## HfMo2ReS8 in P3m1, -1.5% uniaxial strain along [0001]
LDA results
net moment: 0.00 μB per atom

## V4GaS8 in F-43m, +2.4% uniaxial strain along [001]
PBE results
net moment: 0.38 μB per atom
lab value: unstrained V4GaS8 (F-43m): saturation moment per atom 0.062 μB

## cubic Laves phase TaCo2
r2SCAN results
net moment: 1.03 μB per atom

## TiFe3N in Pm-3m
rSCAN results
remark: doubtful
net moment: 1.02 μB per atom

## Co2PdPtCu4 in P4mm, at 10 GPa
LAK results
net moment: 0.51 μB per atom

## Rb2In2V2O7 in P-31m
PBE+U results
net moment: 0.31 μB per atom

## MnRhAs in P-62m
r2SCAN results
net moment: 1.28 μB per atom

## EuYSi4N7 in P63mc
PBE+U results
net moment: 0.54 μB per atom